r2SCAN ΔSCF on r2SCAN+rVV10 geometries gives a C atom (in C2H4O; bonded to 3 H and C) of reacted MeCHO (inserted into a surface Si-O bond) on amorphous SiO2 with 4.1 F per nm² (coverage 0.69 per nm²) (remark: its lab check passed, but had no case like this; one small patch, and a learned potential made the glass; the surface is metastable, as it has a lower form; other products may be lower) a C 1s core ionization energy (relative to the vacuum level of the surface with no adsorbate, calibrated using one experimental peak) of 290.62 eV.
HSE06 ΔSCF on r2SCAN+rVV10 geometries gives a C atom (in C3H9Si; bonded to 3 H and Si; one of 3 alike) of reacted SiMe3(OMe) (split into C3H9Si (on O) and CH3O (on Hf)) on (-111)-oriented monoclinic HfO2 after surface hydroxylation (2.3 × 10¹⁴ terminal and 2.3 × 10¹⁴ bridging OH groups/cm²) (coverage 0.76 per nm²) (remark: its lab check passed, but had no case like this; other products may be lower) a C 1s core ionization energy (relative to the vacuum level of the surface with no adsorbate, calibrated using one experimental peak) of 289.35 eV.
HSE06 ΔSCF on r2SCAN+rVV10 geometries predicts that a C atom (bonded to H, N and C; one of 2 alike) of intact adsorbed pyridine on amorphous Al2O3 with 7.2 F per nm² (coverage 0.90 per nm²) (remark: its lab check passed, but had no case like this; one small patch, and a learned potential made the glass; the surface is metastable, as it has a lower form) has a C 1s core ionization energy (relative to the vacuum level of the surface with no adsorbate, calibrated using one experimental peak) of 292.79 eV.
r2SCAN ΔSCF on r2SCAN+rVV10 geometries predicts that a C atom (in C6H6Mo; bonded to H, 2 C and Mo; one of 6 alike) of reacted Mo(C6H6)2 (split into C6H6Mo (on Mo and O) and C6H6 (with no bond to the surface)) on Mo(110), with half a layer of O in threefold hollows (2×1) (coverage 0.89 per nm²) (remark: its lab check passed, but had no case like this; other products may be lower) has an EB(C 1s) (EF = 0, calibrated to one experimental line) of 284.66 eV.
PBEsol ΔSCF on r2SCAN+rVV10 geometries predicts that a C atom (bonded to 2 C and N) of intact adsorbed aniline on (2×2)-O_hcp/Ru(0001) at θ_O = 0.25 (coverage 0.99 per nm²) (remark: its lab check passed, but had no case like this) has an EB(C 1s) (EF = 0, calibrated to one experimental line) of 285.42 eV.
HSE06 ΔSCF on r2SCAN+rVV10 geometries gives a C atom (in C5H3F6O2; bonded to 3 F and C; one of 2 alike) of reacted hexafluoroacetylacetone (enol) (turned into C5H3F6O2 (with H from the slab, on Si)) on Si(111), with one H on each top Si atom (coverage 0.87 per nm²) (remark: its lab check passed, but had no case like this; other products may be lower; less sure, as electrons probably drifted into a level that the hole pulls down) a C 1s core ionization energy (relative to the vacuum level of the surface with no adsorbate, calibrated using one experimental peak) of 297.29 eV.